amorphous Ta2O5 with 4.7 OH/nm², pyridine adsorbed, 1.27 nm² supercell by transition-state theory on ωB97M-V//r2SCAN+rVV10 (remark: not checked against measurements; one patch of a glass that a learned potential made; the slab has a lower form) => Arrhenius activation energy Ea,des for desorption of the intact molecule, T = 250 °C 1.38 eV, log10 k_des (k_des in s⁻¹) for desorption of the intact molecule at 150 °C 0.5, log10 k_des (k_des in s⁻¹) for desorption of the intact molecule at 250 °C 3.7, log10 k_des (k_des in s⁻¹) for desorption of the intact molecule at 350 °C 5.8, log10 k_des (k_des in s⁻¹) for desorption of the intact molecule at 450 °C 7.3
amorphous Al2O3 with 7.2 OH per nm², Mo(CO)6 adsorbed on a full inhibitor layer of butanoic acid (bound by nPrCOOH + OH* → C4H7O2* + H2O; 4.5 per nm²), less one molecule per cell,, 1.11 nm² cell by transition-state theory on rev-vdW-DF2//r2SCAN+rVV10 (remark: not checked against measurements; one patch of a glass that a learned potential made; the reference layer relaxed to a lower form; the slab has a lower form; with estimated vibrations) => Arrhenius activation energy Ea,des for desorption of the intact molecule, T = 250 °C 0.54 eV, log10 k_des (k_des in s⁻¹) for desorption of the intact molecule at 150 °C 10.0, log10 k_des (k_des in s⁻¹) for desorption of the intact molecule at 250 °C 11.2, log10 k_des (k_des in s⁻¹) for desorption of the intact molecule at 350 °C 12.0
clean Ru(0001), HfCl4 adsorbed on a full inhibitor layer of N,N-dimethylaniline (bound by PhNMe2 → C8H10N* + ½ H2; 1.9 per nm²), 1.57 nm² supercell by transition-state theory on rev-vdW-DF2//r2SCAN+rVV10 (remark: not checked against measurements; with estimated vibrations) => Arrhenius activation energy Ea,des for desorption of the intact molecule, T = 250 °C 0.40 eV, log10 k_des (k_des in s⁻¹) for desorption of the intact molecule at 150 °C 11.7, log10 k_des (k_des in s⁻¹) for desorption of the intact molecule at 250 °C 12.6
SiOCH, modeled as methylated amorphous SiO2 with 2.8 Si-CH3 and 1.4 OH per nm², pyrrole adsorbed, 1.45 nm² supercell by transition-state theory on ωB97M-V//r2SCAN+rVV10 (remark: not checked against measurements; one patch of a glass that a learned potential made; the slab may have a lower form) => Arrhenius activation energy Ea,des for desorption of the intact molecule, T = 250 °C 0.60 eV, log10 k_des (k_des in s⁻¹) for desorption of the intact molecule at 150 °C 9.0, log10 k_des (k_des in s⁻¹) for desorption of the intact molecule at 250 °C 10.4, log10 k_des (k_des in s⁻¹) for desorption of the intact molecule at 350 °C 11.3, log10 k_des (k_des in s⁻¹) for desorption of the intact molecule at 450 °C 11.9
amorphous WO3 with 4.1 OH/nm² (model of the native oxide on W), tetrakis(dimethylamido)hafnium adsorbed, 1.46 nm² supercell by transition-state theory on rev-vdW-DF2//r2SCAN+rVV10 (remark: not checked against measurements; one patch of a glass that a learned potential made) => Arrhenius activation energy Ea,des for desorption of the intact molecule, T = 250 °C 1.47 eV, log10 k_des (k_des in s⁻¹) for desorption of the intact molecule at 150 °C 4.1, log10 k_des (k_des in s⁻¹) for desorption of the intact molecule at 250 °C 7.5, log10 k_des (k_des in s⁻¹) for desorption of the intact molecule at 350 °C 9.7, log10 k_des (k_des in s⁻¹) for desorption of the intact molecule at 450 °C 11.3
amorphous MoO3 with an OH density of 4.1 nm⁻², as a model of native Mo oxide, HfCl4 adsorbed on a full inhibitor layer of aniline (bound by aniline + OH* → C6H6N* + H2O; 2.7 per nm²), 1.46 nm² supercell by transition-state theory on HSE06-D3(BJ)//r2SCAN+rVV10 (remark: not checked against measurements; one patch of a glass that a learned potential made; with estimated vibrations) => Arrhenius activation energy Ea,des for desorption of the intact molecule, T = 250 °C 1.36 eV, log10 k_des (k_des in s⁻¹) for desorption of the intact molecule at 150 °C 1.6, log10 k_des (k_des in s⁻¹) for desorption of the intact molecule at 250 °C 4.7, log10 k_des (k_des in s⁻¹) for desorption of the intact molecule at 350 °C 6.8
bare C54 TiSi2(001) surface, MoCl5 adsorbed on a full inhibitor layer of butylphosphonic acid (bound by BuPO3H2 → PC4H10O3* + H*; 3.8 per nm²), less one molecule per cell,, 1.57 nm² supercell by transition-state theory on optB88-vdW//r2SCAN+rVV10 (remark: not checked against measurements; the adsorbed precursor is ionized, so this holds only at about one per cell; the slab has a lower form; with estimated vibrations) => Arrhenius activation energy Ea,des for desorption of the intact molecule, T = 400 °C 1.92 eV, log10 k_des (k_des in s⁻¹) for desorption of the intact molecule at 250 °C -1.7, log10 k_des (k_des in s⁻¹) for desorption of the intact molecule at 400 °C 2.5, log10 k_des (k_des in s⁻¹) for desorption of the intact molecule at 550 °C 5.1
clean W(110), bis(ethylbenzene)molybdenum adsorbed on a full inhibitor layer of bis(dimethylamino)dimethylsilane (bound by SiMe2(NMe2)2 → SiC4H12N* + C2H6N*; 1.3 per nm²), 1.48 nm² supercell by transition-state theory on rev-vdW-DF2//r2SCAN+rVV10 (remark: not checked against measurements; a structure isn't fully relaxed; with estimated vibrations) => Arrhenius activation energy Ea,des for desorption of the intact molecule, T = 250 °C 0.57 eV, log10 k_des (k_des in s⁻¹) for desorption of the intact molecule at 150 °C 11.6, log10 k_des (k_des in s⁻¹) for desorption of the intact molecule at 250 °C 13.0